{"compound": "orthorhombic Ti3C", "space_group": "Immm, no. 71", "method": "DFT-r2SCAN", "cell volume per atom [Å3/atom]": 14.6}
{"compound": "tetragonal NbZrAg", "space_group": "I4mm, no. 107", "system": "same cell size and shape as HfZrAg", "method": "optPBE-vdW", "electronic DOS in a window of about ±0.2 eV centered on the Fermi energy [states/eV per atom]": 1.515, "mean Fermi speed [10⁵ m/s]": 2.369}
{"compound": "rhombohedral HfTeF2", "space_group": "R3m, no. 160", "method": "DFT-PBEsol", "remark": "without LO-TO splitting", "ω_max(Γ) [cm⁻¹]": 501}
{"compound": "tetragonal Ir10NiPt", "space_group": "I4/mmm, no. 139", "method": "HSE12s", "electronic DOS in a window of about ±0.4 eV centered on the Fermi energy [states/eV per atom]": 0.722, "ΔE_mix vs. P4/mmm Ir5Pt and P4/mmm Ir5Ni [meV/atom]": 4.767}